Compound & Symmetry & Case & Functional & Remark & Result \\
\hline
β-AlCuO2 & - & - & HSE06 & - & calculated direct gap E_g^dir 2.15 eV \\
CCl2Hf2 & No. 164 & - & r2SCAN & - & V/N 18.4 Å^3/atom \\
rosiaite-type CaO6Sb2 & - & carriers: electrons & a thermal average over PBEsol's bands (fitted to HSE06's) & - & electron conductivity mass m*_c from the HSE06 band structure 0.419 m₀ \\
PtS & No. 131 & - & PBEsol, with HSE06's band energies & - & weighted electron mobility μ(m*_DOS/m_e)^(3/2) 340 cm2/V·s; μ(m*_DOS/m_0)^(3/2) for holes 250 cm2/V·s; ab-plane hole mobility μ_h for tetragonal, trigonal or hexagonal symmetry 440 cm2/V·s; μ_e ∥ c in a uniaxial crystal 580 cm2/V·s; ambipolar electron-hole mobility 370 cm2/V·s \\
LaNb3O8 & No. 51 & - & r2SCAN & - & density 5.71 g/cm^3; signed distance to the hull of all other phases (positive above) 92 meV per atom; E_coh per atom 6.85 eV atom⁻¹; density of states at the Fermi energy 0.21 per eV per atom \\
FeOPrS2 & No. 57 & - & r2SCAN & - & shear modulus of elasticity 22 GPa; E 61 GPa \\
Ag2Se4SiSr & No. 23 & - & r2SCAN & - & V/N 25.2 Å^3/atom \\
MnO6V2 & No. 60 & - & r2SCAN & - & net magnetic moment μ 0.56 μB/atom \\
In2Ni3Se & No. 187 & - & r²SCAN+rVV10 & - & density 8.26 g/cm^3; signed distance to the hull of all other phases (positive above) 115 meV per atom; E_coh per atom 3.96 eV atom⁻¹; density of states at the Fermi energy 0.54 per eV per atom \\
Mo2GeAs & P-6m2 & (10-10) surface & r2SCAN & - & surface energy 2.08 J/m² \\
Cs6F28PdTa4 & No. 2 & - & r²SCAN+rVV10 & - & density 4.96 g/cm^3; signed distance to the hull of all other phases (positive above) 31 meV per atom; E_coh per atom 5.07 eV atom⁻¹ \\
Au3Be4Pd & No. 146 & - & r2SCAN & - & density 12.13 g/cm^3; signed distance to the hull of all other phases (positive above) 24 meV per atom; E_coh per atom 3.92 eV atom⁻¹; density of states at the Fermi energy 0.28 per eV per atom \\
Br9K3MgTi & No. 173 & - & r2SCAN & - & calculated band gap 1.88 eV \\
AsIn2Sb & No. 115 & (113) surface plane & r²SCAN+rVV10 & - & surface energy 0.68 J/m² \\
Tb3PSe2 & Immm & - & r²SCAN, from the optical spectrum & - & free-carrier plasma energy 4.92 eV \\
Pd7Te3 & C2/m & (001) surface & r2SCAN & perhaps lowered by a distortion & surface energy 0.44 J/m² \\
In2N4SnZn & No. 82 & - & r²SCAN+rVV10 & - & ΔH_f -0.14 eV atom⁻¹ \\
Ni9Sr & No. 147 & element: Sr & a learned potential, harmonic, on a structure that the potential relaxed and DFT didn't & - & frequency of the softest zone-centre optic mode with a machine-learning interatomic potential (negative when imaginary) -16 cm^-1; MLIP highest zone-center phonon frequency without the non-analytical correction 300 cm^-1; lowest phonon frequency at cell-doubling wavevectors from a machine-learning potential (negative if imaginary) -15 cm^-1; MLIP minimum phonon frequency ω_min (negative if imaginary, otherwise 0) -16 cm^-1; phonon ω_max (MLIP) 307 cm^-1 \\
Ag2AlAs4InK4 & No. 23 & - & r²SCAN+rVV10 & - & ΔH_f -0.52 eV atom⁻¹ \\
O12Tl6U & No. 148 & - & HSE06 & - & calculated direct gap E_g^dir 1.59 eV \\
PbW2Re2O12 & Fmmm & - & r2SCAN & - & V/N 13.2 Å^3/atom \\
As6PdSi12 & No. 148 & - & r2SCAN & - & signed distance to the hull of all other phases (positive above) 114 meV per atom \\
BiClHgO2 & No. 62 & - & r²SCAN+rVV10 & - & ΔH_f -1.02 eV atom⁻¹ \\
C2CdN4Zn & No. 122 & - & r²SCAN+rVV10 & - & ΔH_f -0.06 eV atom⁻¹ \\